Ru(10$\bar{1}$0) surface carrying 2.2 adsorbed hydrogen atoms per nm², with no termination before adsorption, reaction 1/2 H2(g) → H(surface), 0.92 nm^2 surface supercell; rev-vdW-DF2//r2SCAN+rVV10 (remark: r2SCAN+rVV10 missed its lab check; its electronic state is in doubt; r2SCAN+rVV10's magnetism here may be an artefact); average reaction energy from zero to this coverage -0.55 eV; avg. reaction energy, initial coverage 1.1 nm⁻², final coverage as stated -0.56 eV
initially bare NbN(100), after adsorbing 7.7 H per nm², reaction H(g) → H(surface), 0.78 nm² cell; RPBE//r2SCAN+rVV10 (remark: not checked against measurements; a rebuilt layer, which a real surface needn't reach); average reaction energy from zero to this coverage -2.26 eV